Calculated properties

interstitial N at the (112)[1-10] symmetric tilt grain boundary in θ-CuAl2, 1.21 solute atoms per nm² by r²SCAN (remark: not checked against measurements; may include another fault beside the boundary; a lower structure may exist; the solute's site lies off the boundary plane) -> energy of segregation from the same kind of site in bulk CuAl2 to the most stable site (negative if bound) 0.06 eV